First-principles data

According to MS0, Pd2 Si3 Zr3 [Cmcm, orthorhombic] (remark: doubtful: it includes the strain energy of another functional's geometry) has a formation energy from the elements of -0.95 eV atom⁻¹.

At the DFT-PBEsol level, Ge1 Hf1 Nb1 Ti1 [P4mm, tetragonal] (remark: without LO-TO splitting) shows a highest phonon wavenumber at q = 0 (without LO–TO splitting) of 252 cm^-1.

At the DFT (LDA) level, Br2 I6 Nb1 Ta1 [C2, monoclinic] (+1.5% [010] uniaxial strain) (remark: doubtful) shows a directionally averaged hole effective mass (harmonic mean) of 0.863 m_0.

According to DFT-HSE06, NaMnO2 [P2/c] (-0.75% uniaxial strain along [001]) has a total magnetic moment per atom of 0.00 μB per atom.

At the r2SCAN+D3(BJ) level, Cl1 F1 H4 Rb6 [C2/m, monoclinic] (constrained to the K6H4ClF lattice) shows an electron effective mass m* of 0.61 m_0.

At the MACE-MPA-0 (machine-learned potential) level, Al4 Au1 Ni7 [Pm, monoclinic] (remark: without LO-TO splitting) shows a highest phonon wavenumber at q = 0 (without LO–TO splitting) of 338 cm^-1.

According to DFT-r2SCAN, Cd3 N4 W1 [I-42m, tetragonal] (remark: doubtful) has a directionally averaged hole effective mass (harmonic mean) of 0.885 m_0.

According to DFT-PBEsol, Br1 H3 Yb2 [P-3m1, trigonal] (constrained to the Eu2H3Br lattice) (remark: 4f levels left out) has a calculated lowest direct bandgap of 1.744 eV.

According to BEEF-vdW, Al1 Mo4 Nb8 Ta3 [Pm-3m, cubic] has an atomic volume of 17.5 Å³ per atom.

According to DFT (LDA), S1 Se2 [P1, triclinic] has an electron effective mass m* of 0.45 m_0.

At the DFT-r2SCAN level, Mn1 Mo7 [P4/mmm, tetragonal] (-0.8% (100) biaxial strain) shows a total magnetic moment per atom of 0.26 μB per atom.

At the DFT-r2SCAN level, Au1 Nb2 [C2/m, monoclinic] shows a θD from elastic constants of 269.2 K.